Computed values

a-InGaZnO4 (low density, 5.24 g/cc), O atom (bonded to 2 In, 1 Ga and 1 Zn; 3.01 Å from the defect) at an O vacancy (charge 0; the missing O was bonded to 2 Ga and 1 Zn; nearest metals Zn at 1.4 Å, Ga at 1.7 Å, Ga at 2.8 Å, Ga at 3.6 Å and In at 3.7 Å) / r2SCAN meta-GGA (remark: such values missed their lab check; a learned potential made the glass) / quadrupole coupling C_Q of ¹⁷O -2.90 MHz / field-gradient asymmetry η 0.67